{"compound": "amorphous SiO2 with 4.1 OH per nm²", "system": "RuO4 adsorbed on a full inhibitor layer of octylphosphonic acid (bound by OctPO3H2 + OH* → PC8H18O3* + H2O; 4.1 per nm²), less one molecule per cell,, 1.45 nm² cell", "method": "transition-state theory on r2SCAN+rVV10", "remark": "not checked against measurements; one patch of a glass that a learned potential made; the reference layer relaxed to a lower form; the slab has a lower form; with estimated vibrations", "kB T² d ln k_des/dT for molecular desorption at 250 °C [eV]": 0.49, "log10(ν_des / s⁻¹) for desorption of the intact molecule at 250 °C": 15.4, "log10[k_des,mol (s⁻¹)] at 150 °C": 9.5, "log10[k_des,mol (s⁻¹)] at 250 °C": 10.6, "log10[k_des,mol (s⁻¹)] at 350 °C": 11.4}